DFT results

Q: What does r2SCAN meta-GGA give for Hf4SiN3 (P6_3/mmc)?
A: The a-axis length is 3.205 Å and the lattice constant c is 23.70 Å.

Q: What does r2SCAN meta-GGA give for Sb_Se (next to 1 Ta and 2 W) in a sheet of TaWS2Se2 (on 1 of 12 sublattice sites)?
A: The a-axis length is 3.331 Å, the b-axis lattice constant is 5.763 Å, the geometric thickness (center to center of the outermost atoms) is 3.692 Å, the ⟨d_NN⟩ (dopant site, 3-fold coordination) is 2.829 Å and the relative change in area per atom is -0.546 %.

Task: estimate the DFT (PBEsol) result for RuNi2Cu2 (R-3m).
Answer: a-axis length 2.551 Å, lattice constant c 30.55 Å, density ρ 9.996 g/cm3, nearest-neighbor distance averaged over all atoms 2.500 Å and closest atom–atom distance 2.492 Å

Task: estimate the r2SCAN meta-GGA result for Zn_Ti in Heusler TiCu2Al (on 1 of 8 sublattice sites).
Answer: a-axis length 5.972 Å, ⟨d_NN⟩ (dopant site, 8-fold coordination) 2.527 Å and relative change in mean atomic volume -0.401 %

Task: estimate the r2SCAN meta-GGA result for Cd substituting for Al (12-fold site) in Co5Al6 (C2/m) (1 in 18).
Answer: a-axis length 6.883 Å, b-axis lattice constant 12.09 Å, lattice constant c 4.004 Å, ⟨d_NN⟩ (dopant site, 12-fold coordination) 2.696 Å and relative change in mean atomic volume 1.527 %

Q: What does r2SCAN meta-GGA give for Hf2BN (Cmcm)?
A: The a-axis length is 3.336 Å, the b-axis lattice constant is 18.52 Å, the lattice constant c is 3.179 Å, the density ρ is 12.91 g/cm3, the nearest-neighbor distance averaged over all atoms is 2.096 Å and the closest atom–atom distance is 1.843 Å.

Q: What does r²SCAN+rVV10 give for SnNb2MoS8 (P3m1)?
A: The a-axis length is 3.362 Å and the lattice constant c is 24.56 Å.

Task: estimate the r2SCAN meta-GGA result for CaYPd4Al2 (P-6m2).
Answer: a-axis length 4.332 Å, lattice constant c 9.389 Å, density ρ 6.623 g/cm3, nearest-neighbor distance averaged over all atoms 2.691 Å and closest atom–atom distance 2.583 Å